| Compound | Symmetry | Case | Functional | Remark | Result |
|---|---|---|---|---|---|
| the reaction ring-C6* → chain-C6* on Ru/Si-terminated CsCl-type RuSi(110) | - | chain-C6: a chain of bare carbon atoms, ring-C6: a ring of bare carbon atoms | optB88-vdW//rev-vdW-DF2 | the same calculation in rev-vdW-DF2 missed its lab check; the surface itself rearranges | activation barrier from the adsorbed reactant 1.90 eV |
| [MoF<sub>2</sub>(OH)<sub>2</sub>(H<sub>2</sub>O)<sub>2</sub>] species in an aqueous medium | - | distorted octahedral, triplet | B3LYP-D4/C-PCM with no outer waters | - | shortest bond length from Mo to F 1.961 Å; longest bond length from Mo to F 1.978 Å; shortest bond length from Mo to hydroxide 1.906 Å; longest bond length from Mo to hydroxide 1.927 Å; shortest bond length from Mo to water 2.194 Å; longest bond length from Mo to water 2.291 Å |
| In-Ga-O in the amorphous phase (In:Ga at. ratio 1:1) | - | H atom (neighbours Ga at 1.76 Å (which has 4 O), In at 1.98 Å (4 O); nearest O at 2.47 and 2.53 Å) at interstitial H (charge -1; as H on metal; nearest metals Ga at 1.8 Å, In at 2.0 Å, In at 2.7 Å, In at 3.1 Å and In at 3.4 Å) | r²SCAN | such values missed their lab check, which had only other elements; a learned potential made the glass; usually not the lowest form at this charge; includes a lasting rearrangement of the glass | quadrupole coupling C_Q of ²H 0.066 MHz; field-gradient asymmetry η 0.05 |
| 4H-SiC | - | Rh<sub>Si</sub> center, on the 2b site with 4 C neighbours at a mean 1.89 Å | r2SCAN with HSE06 band edges | - | zero phonon line (hole capture at charge 0) 1.76 eV; relaxation energy (hole capture at charge 0) 0.27 eV; mean phonon energy (hole capture at charge 0) 83 meV; lower bound on the Huang Rhys factor (hole capture at charge 0) 3.3; classical barrier to nonradiative capture (hole capture at charge 0) 2.01 eV; emission width at 300 K (hole capture at charge 0) 0.37 eV |
| ferroelectric Pca2_1 Hf<sub>0.5</sub>Zr<sub>0.5</sub>O<sub>2</sub>(001) film sandwiched between Mo(110) electrodes under short-circuit conditions | - | 8 cation planes thick, ordered alloy, bcc Mo strained to fit the film, abrupt single-domain model, polarization counted from cubic fluorite, with 1/2 O added and 1/2 H added for each outermost cation at its top interface, polarized away from the top interface | TASK on r2SCAN+rVV10 geometries | the same calculation in HSE06 missed its lab check | electron barrier (interface that the polarization points away from) 2.19 eV; electron barrier (interface that the polarization points toward) 1.73 eV; hole barrier (interface that the polarization points away from) 3.13 eV; hole barrier (interface that the polarization points toward) 3.60 eV |
| anion dissociation (Si(O)H<sub>2</sub>⁻ → SiH<sub>2</sub> + O⁻, gas phase) | - | - | ωB97M-V//ωB97X-D3(BJ) | not checked against measurements | dissociation energy at 0 K 5.45 eV |
| aqueous [WO2(C2H4NO2)(OH)(H2O)] | - | distorted octahedral, singlet, ligand bound by 1 amine N and 1 carboxyl O; ligand, in any protonation state: glycinate | B3LYP-D4/C-PCM with no outer waters | - | highest harmonic wavenumber 3823 cm-1 |
| HfO<sub>2</sub>:Sc (Pca2₁, 6.25% cation-site substitution, 1.56% of O sites vacant for charge balance) | - | (111) film at +1% biaxial strain, one quasi-random Hf30Sc2O63 cell | GGA-PBEsol | not checked against measurements | lattice constant a 5.241 Å; lattice constant b 5.033 Å; lattice constant c 5.076 Å |
| interstitial oxygen in amorphous indium gallium zinc oxide (In:Ga:Zn = 5:1:3) | - | at a site where it rests at charge 0 as a peroxide ion, with O bonded to In at 2.15 Å, In at 2.15 Å, Ga at 2.33 Å, and O bonded to Ga at 1.91 Å, In at 2.51 Å | DD-PBE0 | a learned potential made the glass; not checked against measurements, and a related check on crystals missed; a single hole may be bound too weakly; one site in one model | transition level below conduction band (0/-1) 0.72 eV; transition level below conduction band (-1/-2) 1.33 eV; transition level above valence band (0/-1) 2.25 eV; transition level above valence band (-1/-2) 1.64 eV |
| unsupported (-111) nanosheet comprising 5 cationic layers of m-HfO<sub>2</sub> (P21/c) | - | with 2 × (O replaced by NH) on each face per 44 Å² cell | r2SCAN+rVV10 | not checked against measurements | mean bond length in cation layer 1 (counted from the surface, mean of both faces) 2.134 Å; mean bond length in cation layer 2 (counted from the surface, mean of both faces) 2.128 Å; mean bond length in cation layer 3 (counted from the surface, mean of both faces) 2.124 Å |
| polar orthorhombic (space group No. 29) ZrO<sub>2</sub> with Si on 6.25% of cation sites, the dopants arranged to fill adjacent cation planes normal to c in turn | - | stress-free, Zr30Si2O64 cell, uniform polarization reversal through the tetragonal structure | r2SCAN+rVV10 | not checked against measurements; the path passes a structure below both polar states | switching barrier 3.1 meV per formula unit |
| bare Ir(111) | - | reaction Cu(acac)2 → Cu(acac)* + acac* (dissociative adsorption), 1.02 nm² cell | r2SCAN+rVV10 | crowded by its periodic images; the saddle covers only a later part of the step | zero-point correction to the activation barrier (from the start of the path) -0.01 eV; zero-point correction to the transition-state energy (relative to the separated reactants) -0.05 eV |
| amorphous In-Ga-Zn oxide (In:Ga:Zn = 4:1:1) | - | In atom (bonded to 4 O; 3.49 Å from the defect) at an O vacancy holding one H (charge +1; as H on metal; the missing O was bonded to 1 In and 2 Ga; nearest metals Ga at 1.8 Å, In at 2.3 Å, Ga at 2.7 Å, In at 3.6 Å and In at 3.6 Å) | HSE06 on r2SCAN geometries | such values missed their lab check, which had only other elements; a learned potential made the glass | quadrupole coupling C_Q of ¹¹⁵In 168 MHz |
| TaNiB2 | Pnma | r2SCAN structure, axes b < a < c | GGA-PBEsol | - | ballistic conductance per area (across the (001) plane) 0.190 ×10¹⁵ S/m²; ballistic conductance per area (across the (100) plane) 0.434 ×10¹⁵ S/m²; ballistic conductance per area (across the (010) plane) 0.367 ×10¹⁵ S/m²; ballistic conductance per area (across the (110) plane) 0.358 ×10¹⁵ S/m²; ballistic conductance per area (across the (101) plane) 0.371 ×10¹⁵ S/m²; ballistic conductance per area (across the (011) plane) 0.350 ×10¹⁵ S/m² |
| gas-phase reaction SiMe3(NC4H8) + HF → SiMe2F(NC4H8) + CH4 | - | NC4H8: pyrrolidino | transition-state theory on ωB97M(2)//PBE0-D3(BJ) | not checked against measurements; the barrier from the reactants' complex may be much higher | log10 of the rate per molecule in s⁻¹ under 100 Pa of the co-reactant (200 °C) -12.7; log10 of the rate per molecule in s⁻¹ under 100 Pa of the co-reactant (300 °C) -10.2; log10 of the rate per molecule in s⁻¹ under 100 Pa of the co-reactant (400 °C) -8.4 |
| dried amorphous SiO2, with strained, exposed Si and 1.4 free OH per nm² | - | F atom (bonded to C; one of 3 alike) of intact adsorbed CF3COOH, coverage 0.69 per nm² | PBEsol ΔSCF on r2SCAN+rVV10 geometries | its lab check passed, but had no case like this; one small patch, and a learned potential made the glass; the surface is metastable, as it has a lower form; at best metastable, as a reacted form is lower | core-level F 1s binding energy (from the vacuum level of the adsorbate-free surface, calibrated to one measured line) 695.20 eV |